Computed values

TASK predicts that an O vacancy with added N near the interface of SiO2 on Si3N4 (in the amorphous Si₃N₄, 0.2 Å away from interface 1) (remark: one site in one model; one charge is only metastable; the same calculation in HSE06 missed its lab check) has a (+1/0) charge transition level above the VBM of amorphous Si₃N₄ of -1.40 eV.